DFT results

Crystal  Space group  Method  Result
tetragonal In$_{8}$Mg  I4/mmm  r²SCAN  resistivity times mean free path along worst axis 10.7 ×10⁻¹⁶ Ω m²
tetragonal Ge$_{2}$PtSrZn  I$\bar{4}$m2  r²SCAN  mean Bader charge (Sr) 1.39 e; mean Bader charge (Pt) -1.04 e; mean Bader charge (Zn) 0.28 e; mean Bader charge (Ge) -0.32 e
triclinic C$_{14}$H$_{16}$O$_{5}$  P$\bar{1}$  HSE  computed band gap 4.4 eV
orthorhombic GeRhTi  Pnma  r²SCAN  resistivity times mean free path along worst axis 22.5 ×10⁻¹⁶ Ω m²
Fr2EuAgBr6  Fm-3m  r2SCAN+rVV10  energy of formation -1.7 eV per atom
Mo2NiB2  P4/mbm  r²SCAN  colour CIELAB (L*) 78; colour CIELAB (a*) 3; colour CIELAB (b*) 0.00; colour CIELAB (C*) 3
monoclinic Br$_{6}$PbPt  C2/c  r2SCAN+rVV10  electrons per atom (filled shells, Pb 6s) 2.0; band centre from the valence band top (filled shells, Pb 6s) -6.56 eV; electrons per atom (filled shells, Pb 6p) 1.3; electrons per atom (filled shells, Pt 5d) 8.3; band centre from the valence band top (filled shells, Pt 5d) -3.37 eV; electrons per atom (filled shells, Br 4p) 5.3
Hf2NiPdCu2Ga2  P-4m2  r²SCAN  energy of formation -0.5 eV per atom
tetragonal In$_{2}$Pt$_{9}$Ti  P4/mmm  r²SCAN  interband ε2 (3 eV) 18; interband ε2 (5 eV) 6.1
orthorhombic MoPtSi  Pnma  r²SCAN  states at the Fermi level per eV per atom of its element (Mo 4d) 0.88; states at the Fermi level per eV per atom of its element (Pt 5d) 0.19; states at the Fermi level per eV per atom of its element (Si 3p) 0.077
orthorhombic Al$_{6}$Ca$_{3}$Pt$_{5}$  Pmmn  r²SCAN  mean Bader charge (Ca) 1.39 e; mean Bader charge (Pt) -2.93 e; mean Bader charge (Al) 1.75 e
monoclinic FeO$_{12}$Pu$_{3}$Rb$_{2}$  C2/m  r²SCAN  electron mass (at 17° from the normal to the ab plane) 4.7 m_e; electron mass (along b) 5.7 m_e; electron mass (at 17° from a) 12 m_e
cubic AgIn$_{12}$Sr$_{4}$  Im$\bar{3}$m  r²SCAN  mean Bader basin volume (Sr) 20.1 Å³; mean Bader basin volume (Ag) 24.9 Å³; mean Bader basin volume (In) 30.3 Å³
orthorhombic InNaSSe  I2$_{1}$2$_{1}$2$_{1}$  r2SCAN+rVV10  mean electron mass 0.27 electron masses
monoclinic O$_{6}$Sr$_{3}$Te  P2$_{1}$/c  r²SCAN  computed least direct gap with spin-orbit coupling 4.25 eV
Cr2Fe3Ge2  R3m  r²SCAN  mean interband ε2 from 800 to 2500 nm 41